Computed values

| crystal | space group | case | theory | remark | result |
|---|---|---|---|---|---|
| vacancy of In beside an adatom of H in free-standing monolayer InSe | - | - | r²SCAN+rVV10 | not checked against measurements | binding energy of the complex (neutral defects, positive means attraction) 2.48 eV |
| molybdenum disilicide | I4/mmm | paired Mo and Si vacancies | RPBE | not checked against measurements; uses lower magnetic states in which it wasn't relaxed; may not be converged with the cell's size | binding energy of the complex (Si vacancy and Mo vacancy, positive means attraction) 0.58 eV |